{"formula": "InGaZnO4 (amorphous, low density, 5.24 g/cm³)", "case": "O atom (bonded to 1 Ga and 2 Zn; 3.06 Å from the defect) at interstitial H (charge -1; as H on metal; nearest metals Ga at 1.6 Å, Zn at 3.1 Å, Zn at 3.2 Å, Ga at 3.2 Å and Zn at 3.3 Å)", "xc": "LAK on r2SCAN geometries", "remark": "such values missed their lab check; a learned potential made the glass; usually not the lowest form at this charge", "C_Q (e²qQ/h) of ¹⁷O [MHz]": 5.46}
{"formula": "methylated amorphous SiO2 with 2.8 Si-CH3/nm² and 1.4 OH/nm² (model of SiOCH)", "case": "reaction O-H* + Ru(EtCp)2 → O-Ru(EtCp)* + EtCpH (Ru(EtCp)2 = bis(ethylcyclopentadienyl)ruthenium), 1.45 nm² cell, gas at 10 Pa", "xc": "transition-state theory on HSE06-D3(BJ)//r2SCAN+rVV10", "remark": "not checked against measurements; one patch of a glass that a learned potential made; the slab may have a lower form", "Ea for desorption of the gaseous product (Arrhenius, 250 °C) [eV]": 1.45, "log10 k_des (k_des in s⁻¹) for the gaseous product at 250 °C": 5.2}